{"formula": "zincblende InP", "sg": "F-43m, No. 216", "case": "W substituting for In, q = +1, spin state 2S = 2", "xc": "DFT-PBEsol", "on-site force constant of W (in any direction) [eV/Å²]": 19.0}
{"formula": "cubic diamond (C)", "case": "W interstitial, neutral charge state", "xc": "DFT (r2SCAN)", "on-site force constant of W (softest direction) [eV/Å²]": 66.8, "on-site force constant of W (intermediate direction) [eV/Å²]": 76.1, "on-site force constant of W (stiffest direction) [eV/Å²]": 86.6}
{"formula": "cubic BAs", "sg": "F-43m, No. 216", "case": "W substituting for B, relaxed off-site W, interstitial–vacancy-like configuration, defect charge -1", "xc": "DFT-PBEsol", "remark": "rough, as its electronic state depends on the k-points; sensitive to a small gap between the defect's levels", "on-site force constant of W (softest direction) [eV/Å²]": 27.2, "on-site force constant of W (intermediate direction) [eV/Å²]": 27.9, "on-site force constant of W (stiffest direction) [eV/Å²]": 30.2}
{"formula": "zinc-blende BP", "sg": "F-43m", "case": "W on B's site, charge -1", "xc": "DFT (r2SCAN)", "on-site force constant of W (in any direction) [eV/Å²]": 33.9}